Simulation summary

* Ti3Pt4Bi4 (space group I-42m): HSE06 hybrid DFT calculated E_gap 0.83 eV
* SrRu2Ga5 (space group Immm), +4.5% shear strain between [010] and [100]: r2SCAN meta-GGA DOS within ~0.2 eV of EF 0.506 states/eV per atom, energy relative to the unstrained structure 5.088 meV/atom, shear stress 1.948 GPa